We ran HSE06 on HfLaP₂ in R3̄m, no. 166 and found that its density of states within about 0.2 eV of the Fermi level is 0.293 states/eV per atom and its mean Fermi velocity is 8.111 10⁵ m/s.

We ran PBEsol on Hf4N3 in C2/m (-2% biaxial strain in the (001) plane) and found that its volume is 13 Å³/atom.

We ran HSE06 on Ge₃Bi₂Te₆ in R3m, no. 160 (+0.75% [112̄0] uniaxial strain) and found that its density of states within about 0.4 eV of the Fermi level is 0.174 states/eV per atom.

We ran PET-MAD-S 1.6 (machine-learned potential) on Al₃Nb₂ in Cmcm, no. 63 and found that its volume is 16 Å³/atom.

When In2CoAu3Sn3 in P3m1 is calculated with HSE06 (remark: not the ground state), the energy of formation is -0.1 eV/atom.

When MoTi₄ in I4/m, no. 87 is calculated with PBEsol, the calculated band gap is 0.0 eV.

We ran OFR2 on In₂CuAg₂Ni in P3m1, no. 156 (under biaxial strain of -4.5% in the (0001) plane, other dimensions fixed) and found that its density of states within about 0.2 eV of the Fermi level is 0.288 states/eV per atom.

We ran rVV10 on C5H3At2N in Fmm2 and found that its bulk modulus is 15 GPa.